r2SCAN with HSE06 band edges gives Si vacancy in SrAg2SiS4 (space group I222) (in the growth that favours it most) a formation energy (EF = Eg/2) of 0.88 eV.
r2SCAN with HSE06 band edges predicts that interstitial O in K2CdO2 (space group Pbcn) (in the growth that favours it most) has a formation energy (EF = Eg/2) of 1.06 eV.
r2SCAN with HSE06 band edges predicts that arsenic substituting for sulfur (AsS) in RuPS (space group P2₁/c) (in the growth regime where the defect forms most readily) has a formation energy (EF = Eg/2) of 0.79 eV.
r2SCAN with HSE06 band edges predicts that Sm on Cu's site in Cu3Ga3SiSe8 (space group P-4) (site 1a at 0 0 0, in the growth that favours it most) (remark: further charges may be stable) has a formation energy (EF = Eg/2) of 2.85 eV.
r2SCAN with HSE06 band edges predicts that sodium substituting for calcium (NaCa) in anhydrite (CaSO₄) (space group Cmcm) (in the growth regime where the defect forms most readily) (remark: further charges may be stable) has a formation energy (EF = Eg/2) of -1.25 eV.
r2SCAN+rVV10 with HSE06 band edges gives nitrogen substituting for tellurium (NTe) in ZnBeTe₂ (space group Pmn2₁) (Wyckoff 2a (0, 0.43, 0.86), at the chemical potential limit that most favors the defect) a formation energy (EF = Eg/2) of 2.14 eV.
r2SCAN+rVV10 with HSE06 band edges gives carbon substituting for antimony (CSb) in chalcopyrite MgSnSb₂ (in the growth regime where the defect forms most readily) a formation energy (EF = Eg/2) of 2.75 eV.
r2SCAN+rVV10 with HSE06 band edges gives W vacancy in 2H-WSe2 (space group P63/mmc) (in the growth that favours it most) a formation energy (EF = Eg/2) of 3.43 eV.